NdCd (space group Pm-3m, no. 221) by DFT (PBEsol) -> mean atomic volume 27 Å³ per atom
Ce<sub>2</sub>Mo<sub>2</sub>C<sub>3</sub> (space group C2/m, no. 12) by r2SCAN meta-GGA -> mean atomic volume 15 Å³ per atom
ZrTa<sub>2</sub>V<sub>6</sub> (space group I4<sub>1</sub>/amd, no. 141) by r2SCAN meta-GGA -> mean atomic volume 15 Å³ per atom
RbHg4 (space group Cmmm) by r2SCAN meta-GGA -> mean atomic volume 34 Å³ per atom